{"formula": "monoclinic BiSbTe2Br2", "sg": "Pm, no. 6", "xc": "r2SCAN+D4", "remark": "doubtful: it includes the strain energy of another functional's geometry", "enthalpy of mixing ΔH_mix from the P21/m end members SbTeBr and BiTeBr [meV per atom]": -0.644}